DFT results

compound	case	method	remark	result
otherwise H-covered Si(110)	reaction SiCl4(g) → SiCl3* + Cl* (dissociative adsorption) at two top atoms that surface each other across a trough (bare Si and bare Si), 1.25 nm² cell	transition-state theory on HSE06-D3(BJ)//r2SCAN+rVV10	r2SCAN+rVV10 missed its lab check on barriers	log10 of the rate constant of crossing the barrier in s⁻¹ (from the adsorbed state, 800 °C) 9.6; log10 of the rate constant of crossing the barrier in s⁻¹ (from the adsorbed state, 1000 °C) 10.1
α-cristobalite SiO2(101) with 4.9 single silanols per nm²	reaction O-Hf(MeCp)2(OMe)* + H2O → O-Hf(MeCp)(OH)(OMe)* + MeCpH (co-reactant's ligand exchange; following O-H* + Hf(MeCp)2Me(OMe) → O-Hf(MeCp)2(OMe)* + CH4; the grafted Hf is bonded to one O of the surface), 1.63 nm² cell	transition-state theory on HSE06-D3(BJ)//r2SCAN+rVV10	r2SCAN+rVV10 missed its lab check on barriers; a higher saddle may lie on the way	log10 of the rate constant of crossing the barrier in s⁻¹ (from the adsorbed state, 300 °C) 2.8; log10 of the rate constant of crossing the barrier in s⁻¹ (from the adsorbed state, 400 °C) 4.3
H/Si(110) surface, H-covered everywhere but the reaction site	reaction GeH3* + H* → GeH2* + H2(g) (elimination from an adsorbed fragment; the group's H leaves with the other site's H) at two bonded surface atoms (Ge-GeH3 and Ge-H), surface cell area 1.25 nm²	transition-state theory on HSE06-D3(BJ)//r2SCAN+rVV10 with a CCSD(T) cluster correction	not checked against measurements; may be too high, as the path was followed without spin	log10 of the rate constant of crossing the barrier in s⁻¹ (400 °C) -3.6; log10 of the rate constant of crossing the barrier in s⁻¹ (600 °C) 0.3; log10 of the rate constant of crossing the barrier in s⁻¹ (800 °C) 2.7; log10 of the rate constant of crossing the barrier in s⁻¹ (1000 °C) 4.3